Simulation summary

## trigonal GeSiAsP in P3m1, #156, calculated at 300 K
r²SCAN+rVV10 results
frequency below which heat is carried in 100 nm grains (50%): 90 cm-1
frequency below which heat is carried in 100 nm grains (90%): 193 cm-1

## Zn2SiO5 in Imm2, at 300 K
DFT-r2SCAN results
frequency below which heat is carried in 100 nm grains (50%): 58 cm-1
frequency below which heat is carried in 100 nm grains (90%): 138 cm-1

## NaH in Fm-3m, at 300 K
DFT-r2SCAN results
frequency below which heat is carried in 100 nm grains (50%): 138 cm-1
frequency below which heat is carried in 100 nm grains (90%): 188 cm-1

## monoclinic Mg$_{2}$MnN$_{2}$ in C2/m, #12, calculated at 600 K
DFT-r2SCAN results
frequency below which heat is carried in 100 nm grains (50%): 114 cm-1
frequency below which heat is carried in 100 nm grains (90%): 330 cm-1